DFT results

HSE06 hybrid DFT gives H_i close to the Si(001)–HfSiO₄ boundary (upper (001) Si/HfSiO₄ face, interface 1, 3.7 Å into Si, bonded to 2 Si (charge +1) or 1 Si (charge -1)) (remark: one site in one model; a metastable level; its depth differs with its charge; this method missed its lab check; includes rebonding) a vertical charge transition level above the Si VBM (charge +1 → 0) of 1.11 eV, a relaxation energy after the vertical transition from charge +1 to 0 of 0.41 eV, a vertical charge transition level above the Si VBM (charge 0 → +1) of 0.46 eV, a relaxation energy after the vertical transition from charge 0 to +1 of 0.24 eV and a ΔQ (+1/0) of 6.0 amu^½ Å.